## GaF3(01-12) at its fivefold site, ligand transfer F* + SiCl3(CH3) → Cl* + SiFCl2(CH3), which hands Cl to a top Ga atom (originally bonded to 5 F), lateral cell area of 2.01 nm²
RPBE//r2SCAN+rVV10 results
remark: not checked against measurements
initial-state adsorption energy E_ads (negative values indicate binding): 0.30 eV
reaction energy from the separated reactants to the adsorbed products, before desorption: 0.24 eV

## Si0.5Ge0.5(100)-(2×1), with one H on each dimer atom, etch step (*Si)2(*SiH)GeF + HF(g) → (*Si)2GeF2 + *SiH2 (HF breaking the Ge-Si dimer bond), at a site where one Ge atom starts bonded to F at 1.76, Si at 2.40, Si at 2.41, Si at 2.45 Å, 1.22 nm² cell
r2SCAN+rVV10 results
remark: not checked against measurements; one random arrangement of the alloy
initial-state adsorption energy E_ads (negative values indicate binding): -0.56 eV

## NiCl2(10-14) surface, ligand transfer Cl* + Ga(CH3)3 → CH3* + GaCl(CH3)2, which hands CH3 to a top Ni atom (originally bonded to 5 Cl), lateral cell area of 1.44 nm²
HSE06-D3(BJ)//r2SCAN+rVV10 results
remark: not checked against measurements
initial-state adsorption energy E_ads (negative values indicate binding): -0.78 eV
reaction energy from the separated reactants to the adsorbed products, before desorption: 0.42 eV

## hydroxylated α-phase Al2O3(0001) at 15.3 bridging OH per nm², reaction O-H* + SiMe2(OMe)2 → O-SiMe2(OMe)* + MeOH (first ligand exchange), periodic cell with a 1.37 nm² cross section
RPBE//r2SCAN+rVV10 results
remark: not checked against measurements
initial-state adsorption energy ΔE_ads (negative if energetically favourable): 0.22 eV
net energy change from isolated reactants to isolated products: 0.77 eV
reaction energy from separated reactants to separated products at the most favorable site found: 0.62 eV
reaction energy from isolated reactants to adsorbed products (before desorption): 0.55 eV
desorption energy E_des of the gaseous product: 0.22 eV

## pristine bixbyite Y2O3(111), etch step SOCl2(g) → Cl (on 3 Y) + SOCl (on 1 O and 1 Y) (SOCl2 breaking its S-Cl bond), periodic slab with a lateral area of 1.94 nm²
HSE06-D3(BJ)//r2SCAN+rVV10 results
remark: not checked against measurements
binding energy of the reactant to the surface (negative if bound): -1.16 eV
energy of reaction (infinitely separated reactants to product): -4.30 eV

## H-passivated Ge(001)-(2×1), reaction GeH3SiH3(g) + H* → GeH3* + SiH4(g) (exchange with a surface group; the molecule's Ge atom gives one of its own H atoms to the leaving group, and takes the surface's) at a surface Ge atom, 2.56 nm² slab cell
rev-vdW-DF2//r2SCAN+rVV10 results
remark: not checked against measurements
binding energy before reaction (negative if bound): -0.33 eV
E(separated products) − E(separated reactants): -0.43 eV
reaction energy from separated reactants to adsorbed products, before desorption: -0.63 eV
E_des of the gaseous product: 0.21 eV

## β-Si3N4(0001) with 6.0 NH2 and 6.0 NH per nm², reaction N-H* + AlH3(NMe3) → N-AlH2(NMe3)* + H2 (first ligand exchange), 1.50 nm² cell
rev-vdW-DF2//r2SCAN+rVV10 results
remark: not checked against measurements
initial-state adsorption energy ΔE_ads (negative if energetically favourable): -0.74 eV
net energy change from isolated reactants to isolated products: -1.07 eV
reaction energy from isolated reactants to adsorbed products (before desorption): -1.13 eV
desorption energy E_des of the gaseous product: 0.06 eV

## F-covered monoclinic HfO2(-111), 18.3 F atoms/nm², ligand transfer F* + Al(CH3)3 → CH3* + AlF(CH3)2, which hands CH3 to a top Hf atom (originally bonded to 5 F and 3 O; already with 1 CH3 in place of as many F), lateral cell area of 1.31 nm²
HSE06-D3(BJ)//r2SCAN+rVV10 results
remark: not checked against measurements; the starting surface has a lower form; the surface is metastable, as it has a lower form
initial-state adsorption energy E_ads (negative values indicate binding): -0.91 eV
energy change of reaction at infinite separation of reactants and products, using the lowest-energy form of the surface found: 0.50 eV

## α-cristobalite SiO2(101) with 4.9 single silanols per nm², reaction O-WCl3(OH)* + H2O → O-WCl2(OH)2* + HCl (co-reactant's ligand exchange; following O-H* + WCl5 → O-WCl4* + HCl and then O-WCl4* + H2O → O-WCl3(OH)* + HCl; the grafted W is bonded to one O and one OH of the surface), 1.63 nm² cell
RPBE//r2SCAN+rVV10 results
remark: not checked against measurements
binding energy before reaction (negative if bound): -0.81 eV
E(separated products) − E(separated reactants): -0.15 eV
reaction energy at the most stable site found, from separated reactants to separated products: 0.08 eV
reaction energy from separated reactants to adsorbed products, before desorption: -0.13 eV
E_des of the gaseous product: -0.02 eV

## otherwise uncovered (10-10) surface of GaN, reaction N2H4(g) + C2H5* → N2H3* + C2H6(g) (exchange with a surface group; the molecule's H atom bonds to the surface group's C atom, and the rest of the molecule stays on the surface) at a surface Ga atom, H* on an N next to the site, 1.32 nm² cell
ωB97M-V//r2SCAN+rVV10 results
remark: not checked against measurements
binding energy before reaction (negative if bound): -2.11 eV
E(separated products) − E(separated reactants): -0.41 eV
reaction energy from separated reactants to adsorbed products, before desorption: -0.86 eV
E_des of the gaseous product: 0.45 eV

## otherwise uncovered (10-10) surface of AlN, reaction H2(g) + Cl* → H* + HCl(g) (exchange with a surface group; the molecule's H atom bonds to the surface group's Cl atom, and the rest of the molecule stays on the surface) at a surface Al atom, H* on an N next to the site, 1.23 nm² cell
ωB97M-V//r2SCAN+rVV10 results
remark: not checked against measurements
binding energy before reaction (negative if bound): -0.31 eV
E(separated products) − E(separated reactants): 2.42 eV

## amorphous AlOF, ligand transfer F* + In(CH3)3 → CH3* + InF(CH3)2, which hands CH3 to a top Al atom (originally bonded to 4 F and 2 O), lateral cell area of 1.39 nm²
r2SCAN+rVV10 results
remark: not checked against measurements; one site of one small amorphous model; the starting site has a lower form
initial-state adsorption energy E_ads (negative values indicate binding): -1.56 eV
energy of reaction between the separated reactants and the separated products: 0.97 eV
reaction energy from the separated reactants to the adsorbed products, before desorption: -0.10 eV
desorption energy (E_des) of the gas-phase product: 1.07 eV